{"formula": "amorphous In-Ga-Zn oxide (In:Ga:Zn = 1:4:1)", "case": "Ga atom (bonded to 4 O at 1.82 to 1.89 Å), defect-free, quenched sample 8", "xc": "r2SCAN meta-GGA", "remark": "such values missed their lab check; a learned potential made the glass", "quadrupole coupling C_Q of ⁷¹Ga [MHz]": 20.3, "field-gradient asymmetry η": 0.28}
{"formula": "layered hexagonal (held flat) Al0.67Sc0.33N with Hf on 2.08% of the cation sites and C on 2.08% of the anion sites", "case": "stress-free, one quasi-random Al31Sc16HfCN47 cell", "xc": "DFT-LDA", "remark": "not checked against measurements", "energy relative to the wurtzite phase [meV per formula unit]": 34.0}
{"formula": "hydroxylated (001)-oriented monoclinic ZrO₂ with 7.5 bridging OH nm⁻², plus 1.9 adsorbed HCl nm⁻²", "case": "in-plane supercell area: 1.07 nm2", "xc": "r²SCAN+rVV10", "remark": "from a provisional projection", "mean Cl-Zr ICOHP (added Cl bonded to 1 Zr) [eV]": -3.27, "mean Cl-Zr bond order ICOBI (added Cl bonded to 1 Zr)": 0.54}
{"formula": "amorphous In-Ga-Zn oxide (In:Ga:Zn = 4:1:1)", "case": "O atom (of a hydroxyl; neighbours In at 2.20 Å (which has 6 O), In at 2.21 Å (6 O), In at 2.38 Å (5 O); H at 0.967 Å; 0.97 Å from the defect) at interstitial H (charge +1; as a hydroxyl; nearest metals In at 2.6 Å, In at 2.7 Å, In at 2.7 Å, In at 3.0 Å and In at 3.1 Å)", "xc": "LAK with a full core hole on r²SCAN geometries", "remark": "such values missed their lab check; a learned potential made the glass", "shift of the onset of the O K-edge absorption (relative to the same atom without the defect) [eV]": 1.54, "shift of the centroid of the O K-edge absorption (relative to the same atom without the defect) [eV]": 0.91}
{"formula": "α-cristobalite SiO₂(101) surface with 4.9 single silanol groups per nm²", "case": "band of the O-H stretch of hydrogen-bonded OH bonded to Si (one mode per cell) at the reacting site before the step O-MoOCl3* + H → O-MoOCl2* + HCl (earlier: MoOCl4 binds at O-H and loses Cl as HCl), slab model with a cell area of 1.6 nm²", "xc": "rev-vdW-DF2", "mean length of the stretching bonds [Å]": 0.979}
{"formula": "Al₂O₃/GaN(0001)", "case": "Ga atom (bonded to 3 N at 1.88 to 1.89 Å; 2.4 Å from the defect's centre; 1.2 Å into the GaN from the interface at the Ga face (0001) of GaN) at an O vacancy (charge +2; 1.1 Å into the amorphous Al2O3 from the interface at the Ga face (0001) of GaN) in a stack", "xc": "r²SCAN ΔSCF on HSE06 geometries", "remark": "atoms' shifts narrowly missed their lab check; one small model of the interface; the glass has partly ordered; includes a wider rearrangement of the stack", "core-level Ga 2p binding-energy shift (relative to the same atom without the defect) [eV]": 1.05}
{"formula": "zinc-blende aluminum phosphide", "sg": "F4̄3m", "case": "Bi_P", "xc": "HSE06 hybrid DFT", "emission width at 300 K (electron capture at charge +1) [eV]": 0.35}
{"formula": "RuAl(110)-supported Ag_4 cluster (bare support)", "case": "lowest-energy isomer identified, without surface reaction", "xc": "RPBE", "remark": "the same calculation in r2SCAN+rVV10 missed its lab check", "binding energy per atom against isolated adatoms (positive if bound) [eV]": 0.11, "energy to detach one atom as an isolated adatom [eV]": 0.20, "energy per atom relative to the bulk metal [eV]": -0.09, "binding energy per atom against free atoms (positive if bound) [eV]": 2.11, "energy to split into adsorbed clusters of 2 and 2 atoms [eV]": 0.10}
{"formula": "H at an interstitial site in amorphous In-Al oxide (In:Al = 2:1 at. ratio)", "case": "averaged over sites, EF = CBM, ½H₂ reference", "xc": "HSE06 hybrid DFT", "remark": "a learned potential made the glass; not checked against measurements; some of its traps are shallow in r2SCAN, and may ionise in a larger cell", "formation energy (charge -1) [eV]": 0.45}
{"formula": "β-Si₃N₄(0001) at surface densities of 6.0 Cl nm⁻² and 6.0 NH nm⁻²", "case": "etch step (*N)SiCl3 + HF(g) → *NH + SiCl3F(g) (HF breaking the last Si-N back bond; once the site has reacted with 2 HCl), lateral cell size: 1.50 nm²", "xc": "transition-state theory on rev-vdW-DF2//r²SCAN+rVV10", "remark": "r2SCAN+rVV10 missed its lab check on barriers; a higher saddle may lie on the way; includes the strain of a crowded layer", "log10 of the rate of crossing the barrier in s⁻¹ (from the gas at 1 Torr, per free site, 25 °C)": -5.0, "log10 of the rate of crossing the barrier in s⁻¹ (from the gas at 1 Torr, per free site, 250 °C)": -1.9, "log10 of the rate of crossing the barrier in s⁻¹ (from the gas at 1 Torr, per free site, 600 °C)": -0.2, "log10 of the rate constant of crossing the barrier in s⁻¹ (from the adsorbed state, 25 °C)": 1.3, "log10 of the rate constant of crossing the barrier in s⁻¹ (from the adsorbed state, 250 °C)": 5.8}
{"formula": "gas-phase oxidative addition Ru(PhEt) + H2S → RuH(PhEt)(SH)", "case": "PhEt: ethylbenzene", "xc": "transition-state theory with Eckart tunneling on ωB97M-V//ωB97X-D3(BJ) (ωB97X-V for some structures)", "remark": "this method missed its lab check on rates; in ωB97M-V at 300 °C it's limited by collisions, so only an upper bound; needs a change of spin, so may be far slower; overstated, as the saddle lies below the reactants; may be far slower at low pressure", "log10 of the reaction probability per collision (100 °C, triplet path, high-pressure limit)": 0.0, "log10 of the reaction probability per collision (200 °C, triplet path, high-pressure limit)": 0.0, "log10 of the reaction probability per collision (300 °C, triplet path, high-pressure limit)": 0.0, "log10 of the reaction probability per collision (400 °C, triplet path, high-pressure limit)": 0.0}
{"formula": "aluminum nitride", "case": "Ir_Al, charge 0, spin 1, about C3v symmetry, nucleus: Al with 4 N at 1.89 to 1.90 Å, 5.4 Å from the atom with the most spin, mean of 3 alike", "xc": "HSE06 hybrid DFT", "remark": "the isotropic part lacks core polarization", "principal ²⁷Al hyperfine value (smallest in size) [MHz]": 0.24, "principal ²⁷Al hyperfine value (middle in size) [MHz]": 0.27, "principal ²⁷Al hyperfine value (largest in size) [MHz]": 0.64}
{"formula": "HfZrO4", "sg": "P-1", "case": "Co on Zr's site, an ordered alloy", "xc": "r²SCAN with HSE06 band edges", "remark": "a charge may not be stable; the carriers may be the host's own; this method missed its lab check", "lowest stable charge [e]": -3}
{"formula": "aqueous conversion of [MoO2(C4H4O5)(OH)(H2O)]⁻ (distorted octahedral, singlet, ligand bound by 1 alcohol O and 1 carboxyl O, protonated at carboxyl O) to [MoO2(C4H4O5)(OH)]⁻ (trigonal bipyramidal, singlet, ligand bound by 1 alcohol O and 1 carboxyl O, protonated at carboxyl O)", "case": "balanced by liquid water; ligand, in any protonation state: L-malate", "xc": "LC-ωPBE-D3(BJ)/SMD//B3LYP-D4 with no outer waters", "remark": "not checked against measurements", "standard Gibbs energy change at 25 °C [kJ/mol]": -6.9}
{"formula": "Al", "sg": "Fm-3m", "case": "dissolved Co", "xc": "RPBE on r²SCAN geometries", "remark": "the same calculation in r2SCAN missed its lab check on differences between solutes", "equilibrium activation energy of diffusion by vacancies, from its most stable site [eV]": 1.84}
{"formula": "amorphous AlOF (a-AlOF)", "case": "ligand transfer F* + AlCl2(CH3) → Cl* + AlFCl(CH3), which hands Cl to a top Al atom (originally bonded to 4 F and 2 O), in-plane supercell area: 1.39 nm2", "xc": "RPBE//r²SCAN+rVV10", "remark": "not checked against measurements; one site of one small amorphous model; the starting site has a lower form", "adsorption energy before reaction (negative if bound) [eV]": -0.44, "reaction energy (from the separated reactants to the separated products) [eV]": 0.20, "reaction energy (from the separated reactants to the adsorbed products, before desorption) [eV]": 0.29, "desorption energy of the gaseous product [eV]": -0.09}
{"formula": "aluminum arsenide", "case": "Al_As, spin state with total moment 1 μB for defect charge -1 and 0 μB for defect charge -2", "xc": "HSE06 hybrid DFT", "remark": "the carrier changes its orbital on the way; such barriers missed their lab check, and real ones can be far lower", "classical capture barrier from the configuration-coordinate curves (electron capture at charge -1) [eV]": 0.04, "Marcus capture barrier (electron capture at charge -1) [eV]": 0.04, "Marcus capture barrier (hole capture at charge -2) [eV]": 1.59}
{"formula": "a-SiCN:H (21 at.% H, Si₄₆N₃₂C₂₆H₂₈)", "case": "reaction Si-C + H2 → Si-H + H-C of one molecule with one Si-C bond, for cleavage of one typical Si–C bond of length 1.96 Å, Si center bound to 3 N and 1 C, departing C bound to 4 Si, angles at C of 111°, 122° and 127° to the bond", "xc": "r²SCAN+rVV10", "remark": "not checked against measurements; the glass is a bond-switching model; this glass's gap and easiest reactions may be those of defects", "energy of the molecule beside the bond before it reacts (relative to the free gas and the empty glass) [eV]": 0.10}
{"formula": "added Ni atom in a-Nb₂O₅", "case": "cell average, taking the minimum-energy configuration from each cell", "xc": "PBEsol on r²SCAN geometries", "remark": "not checked against measurements; a learned potential made the glass; charge or spin leaves the guest in some cells; an electronic state is unsure; this method may prefer other sites", "transition level above valence band (+2/0) [eV]": 2.24}
{"formula": "trigonal yttrium oxyfluoride", "case": "Fe_Y, growth conditions chosen to minimise the dopant's formation energy, chemical potentials of -2.62 eV (Fe) and -8.27 eV (Y) referenced to the elements", "xc": "r²SCAN with HSE06 band edges", "remark": "not checked against measurements", "formation energy with Fermi level in mid gap [eV]": 1.12}
{"formula": "silicon", "case": "Bi_Si–Pt_Si complex, charge 0, spin 1/2, about Cs symmetry, nucleus: Si with 3 Si at 2.34 Å and 1 Bi at 2.63 Å, 4.43 Å from the atom with the most spin", "xc": "HSE06 hybrid DFT", "remark": "the ground state is unsure; the isotropic part lacks core polarization", "isotropic ²⁹Si hyperfine coupling a [MHz]": -15.9, "axial ²⁹Si hyperfine coupling b (A∥ = a + 2b) [MHz]": -7.34}
{"formula": "intermediate in the aqueous oxidation of the Si-C bond of Si(OH)F2-CH3 (a cluster model of a low-k organosilicate) by H2O2 with F⁻", "case": "3 further explicit waters, etchant at 1 mol/L, its parts already together, multistep oxidation; at this point: adduct", "xc": "ωB97M-V/SMD//B3LYP-D4", "Si-C Wiberg bond order (bond to the leaving group)": 0.77, "intrinsic atomic orbital charge on the central Si [e]": 1.87, "intrinsic atomic orbital charge on the leaving C [e]": -0.93}
{"formula": "InSb (F-43m) with Ge replacing 3.12% of the Sb atoms (4.5×10²⁰ cm⁻³)", "case": "periodic impurity array (q = 0), undoped r2SCAN+rVV10 latt. params., w/o SOC", "xc": "LAK on r²SCAN geometries", "remark": "not checked against measurements", "dopant scattering potential for holes (rms matrix element times cell volume, between states 0.48 Å⁻¹ apart and 0.25 eV from the band edge) [eV Å³]": 41}
{"formula": "monoclinic hafnia", "sg": "P2₁/c", "case": "S_O–Sc_Hf complex, charge 0, spin 1/2, on the O site with 3 Hf at a mean 2.08 Å, about C1 symmetry, nucleus: Hf with 6 O at 2.07 to 2.19 Å and 1 S at 2.44 Å, 2.44 Å from the atom with the most spin", "xc": "HSE06 hybrid DFT", "remark": "this charge is never the stable one", "net spin on the atom (in its Voronoi cell) [electrons]": -0.001, "net p spin on the atom (in its PAW sphere) [electrons]": -0.001, "net d spin on the atom (in its PAW sphere) [electrons]": -0.002}